Calculated properties

a mean-field microkinetic model on RPBE//rev-vdW-DF2 (worse than guessing on published processes) predicts that rhodium deposition on rhodium (100) via thermal ALD half-cycles of Rh(acac)(1,5-cod) and Si2H6 (doses: 10 Pa for 2 s then 100 Pa for 10 s, with 5 s purges, acac: acetylacetonate, cod: 1,5-cyclooctadiene) (remark: this model missed its lab check; the model has no sink for the precursor's carbon, so any that stays limits growth; saturation is unsure, as dense layers rebuild the surface; no growth of Rh, with solid RhSi favoured; that may be false, as this functional puts deposition too far uphill) has a net Rh growth per cycle at 100 °C of 0.00 atoms/nm², a net Rh growth per cycle at 200 °C of 0.00 atoms/nm², a net Rh growth per cycle at 300 °C of 0.00 atoms/nm² and a net Rh growth per cycle at 400 °C of 0.00 atoms/nm².